Ti3SiC2 in P63/mmc, one extra Ga atom, having taken the site of one Si, which it pushed off by r²SCAN => Bader charge on Ga -0.77 e, atomic magnetic moment of gallium 0 Bohr magnetons, relaxation volume 12.0 Å3, shortest gallium-titanium distance 2.71 angstrom, shortest gallium-silicon distance 2.94 angstrom